Computed values

We ran GGA-PBEsol on the point defect $\mathrm{Cl_{Se}}$ in tetragonal Pb$_2$SeS (space group P4/mmm) (+0.75% biaxial strain in the (001) plane, 1/8 doping) and found that its a is 4.281 Å, its c is 5.993 Å, its average distance from the impurity site to the 6 nearest atoms is 3.084 Å and its relative variation of the volume per atom is -0.029 %.
We ran GGA-PBEsol on the (010) surface of orthorhombic GaO (space group Immm) (t$_{film}$ = 7.9 Å) and found that its conduction band minimum below the vacuum level is 3.38 eV.
When the (101) surface of Ag9Cu (space group P4/m) (6.8 Å film) is calculated with rev-vdW-DF2 (remark: doubtful: it includes the strain energy of another functional's geometry), the γ$_{surf}$ is 1.21 J m-2.
We ran HSE on the (110) surface of wolframite-type ScNbO$_4$ (t$_{film}$ = 7.3 Å) and found that its conduction band minimum below the vacuum level is 3.12 eV.
We ran r²SCAN on the point defect $\mathrm{v_{Ni}}^{0}$ in tetragonal Pd$_3$Ni (space group P4/mmm) (32-atom supercell) and found that its avg. 1NN radial relaxation around the defect (+ outward, − inward) is -0.028 Å and its maximum displacement of a host atom from its unrelaxed position is 0.059 Å.
We ran r²SCAN on HfTiSi4 (space group Pmma) and found that its average DOS within approximately ±0.4 eV of the Fermi level is 0.250 states/eV per atom.
We ran r²SCAN on Fe4PdNi7 (space group P-1) and found that its average DOS within approximately ±0.4 eV of the Fermi level is 0.779 states/eV per atom, its degree of spin polarisation around E$_F$ is -64.82 % and its maximum atom-resolved spin moment is 3.102 μ_B.
We ran GGA-PBEsol on Ni6In2SnSb (space group P2) and found that its average DOS within approximately ±0.4 eV of the Fermi level is 0.614 states/eV per atom.
When the point defect $\mathrm{Ni_{Rh}}$ in tetragonal W$_2$RhCo (space group I4/mmm) (1 in every 8 substituted) is calculated with r²SCAN, the average DOS within approximately ±0.4 eV of the Fermi level is 0.572 states/eV per atom.
We ran r²SCAN on monoclinic Si$_3$CO$_8$ (space group C2) and found that its density is 2.211 g/cm^3, its ⟨d$_{NN}$⟩ is 1.519 Å, its a is 7.026 Å, its cell parameter along the b axis is 11.16 Å, its c is 4.646 Å and its lattice angle β of the conventional cell is 112.4 deg.
We ran GGA-PBEsol on monoclinic Na$_2$ScSbS$_4$ (space group P2/m) and found that its electron band mass is 0.83 m0.
When the (010) surface of monoclinic YO$_2$ (space group C2/m) (t$_{film}$ = 5.6 Å) is calculated with vdW-DF2, the conduction band minimum below the vacuum level is 2.37 eV.
When rhombohedral CaZn$_2$TeO$_6$ (space group R3) is calculated with WC, the calculated largest E$_g$ near the Fermi energy is 2.040 eV and the calculated electronic gap between occupied and empty levels is 2.040 eV.
We ran PET-OMat-S+D3(BJ) (machine-learned potential) on monoclinic YSc$_2$H$_3$I$_6$ (space group Cm) and found that its ΔE$_f$ is -1.34 eV per atom.
When the (110) surface of tetragonal AuCuIn (space group I4mm) (t$_{film}$ = 9.6 Å) is calculated with r²SCAN, the E$_{vac}$ − E$_F$ is 4.51 eV.
When the (11$\bar{2}$0) surface of trigonal YInSn (space group P3m1) (t$_{film}$ = 4.6 Å) is calculated with GGA-PBEsol, the E$_{vac}$ − E$_F$ is 4.33 eV.